First-principles data

zirconium (Zr) [P6_3/mmc] (in shear on (0001) along [1-100], other stresses relaxed) was studied in r2SCAN, where its min. Zr-Zr distance at max. stress (neighbors defined at zero strain) equals 3.01 Å and its d_max(Zr–Zr) at peak stress over the neighbour pairs of the undeformed lattice equals 3.56 Å.